| crystal | space group | theory | result |
|---|---|---|---|
| Mo8CP3 | P422 | DFT-PBEsol | cell volume per atom 13.3 Å3/atom |
| CuSnBiSe3 | P21/m | hybrid DFT (HSE06) | calculated band gap 1.25 eV |